transition-state theory on RPBE predicts that a Mg adatom on Co(0001) (remark: the same calculation in r2SCAN+rVV10 missed its lab check on barriers; only a scale, as the barrier is under 3 kT) has a rate per path of hopping in the easiest direction (25 °C) of 5.6e+11 s⁻¹, a rate per path of hopping in the easiest direction (100 °C) of 7.1e+11 s⁻¹, a rate per path of hopping in the easiest direction (250 °C) of 9.3e+11 s⁻¹ and a rate per path of hopping in the easiest direction (400 °C) of 1.1e+12 s⁻¹.

transition-state theory on PBEsol with r²SCAN+rVV10's prefactor predicts that a single Ru adatom on two layers of pseudomorphic Ta on Mo(110) (remark: not checked against measurements; the added element's arrangement is assumed) has a rate per path of hopping in the easiest direction (25 °C) of 50 s⁻¹, a rate per path of hopping in the easiest direction (100 °C) of 6600 s⁻¹, a rate per path of hopping in the easiest direction (250 °C) of 1.7e+06 s⁻¹ and a rate per path of hopping in the easiest direction (400 °C) of 3.8e+07 s⁻¹.

transition-state theory on RPBE with r²SCAN+rVV10's prefactor predicts that a Ru adatom on Cu(110) (remark: the same calculation in r2SCAN+rVV10 missed its lab check on barriers; the adatom is metastable, as it's lower once it enters or rearranges the surface) has a rate per path of hopping in the easiest direction (25 °C) of 510000 s⁻¹, a rate per path of hopping in the easiest direction (100 °C) of 1.1e+07 s⁻¹, a rate per path of hopping in the easiest direction (250 °C) of 3.9e+08 s⁻¹ and a rate per path of hopping in the easiest direction (400 °C) of 2.8e+09 s⁻¹.

transition-state theory on RPBE with PBEsol's prefactor predicts that an W adatom on W(211) (remark: the same calculation in r2SCAN+rVV10 missed its lab check on barriers) has a rate per path of hopping in the easiest direction (25 °C) of 0.047 s⁻¹, a rate per path of hopping in the easiest direction (100 °C) of 26 s⁻¹, a rate per path of hopping in the easiest direction (250 °C) of 35000 s⁻¹ and a rate per path of hopping in the easiest direction (400 °C) of 1.9e+06 s⁻¹.

transition-state theory on PBEsol with r²SCAN+rVV10's prefactor gives Ir adatom on Ir(111), 3% biaxial compression (remark: not checked against measurements) a rate per path of hopping in the easiest direction (25 °C) of 3.3e+06 s⁻¹, a rate per path of hopping in the easiest direction (100 °C) of 4.8e+07 s⁻¹, a rate per path of hopping in the easiest direction (250 °C) of 1e+09 s⁻¹ and a rate per path of hopping in the easiest direction (400 °C) of 5.5e+09 s⁻¹.

transition-state theory on PBEsol with r²SCAN+rVV10's prefactor predicts that the Cu adatom on pseudomorphic 2 ML Re/Ru(0001) (remark: not checked against measurements; the added element's arrangement is assumed; only a scale, as the barrier is under 3 kT) has a rate per path of hopping in the easiest direction (400 °C) of 1.4e+11 s⁻¹.

transition-state theory on RPBE with PBEsol's prefactor predicts that a single copper adatom on the (111) surface of rhodium with quarter-monolayer nitrogen coverage (remark: not checked against measurements; the added element's arrangement is assumed; only a scale, as the barrier is under 3 kT) has a rate per path of hopping in the easiest direction (400 °C) of 2.4e+11 s⁻¹.

transition-state theory on RPBE with r²SCAN+rVV10's prefactor predicts that a Cu adatom on Ta(110) (remark: the same calculation in r2SCAN+rVV10 missed its lab check on barriers) has a rate per path of hopping in the easiest direction (25 °C) of 1.8e+07 s⁻¹, a rate per path of hopping in the easiest direction (100 °C) of 1.7e+08 s⁻¹, a rate per path of hopping in the easiest direction (250 °C) of 2.1e+09 s⁻¹ and a rate per path of hopping in the easiest direction (400 °C) of 8.7e+09 s⁻¹.

transition-state theory on rev-vdW-DF2 gives a single Mo adatom on bare θ-TaN(0001), ending in Ta (remark: the same calculation in r2SCAN+rVV10 missed its lab check on barriers) a rate per path of hopping in the easiest direction (25 °C) of 4e+07 s⁻¹, a rate per path of hopping in the easiest direction (100 °C) of 3.6e+08 s⁻¹, a rate per path of hopping in the easiest direction (250 °C) of 4.5e+09 s⁻¹ and a rate per path of hopping in the easiest direction (400 °C) of 1.8e+10 s⁻¹.